Computed values

## CH3CH2OH adsorbed on Ru(0001) precovered with 1.3 PhEt per nm², 1.59 nm² cell, PhEt: ethylbenzene
rev-vdW-DF2 results
nearest-neighbour O_ads–Ru_surf distance: 2.35 Å
longest carbon-hydrogen bond length in the adsorbate: 1.11 Å
C-C bond length of the adsorbed species: 1.51 Å
r(C–O) within the adsorbate: 1.46 Å
r(O–H) within the adsorbate: 0.99 Å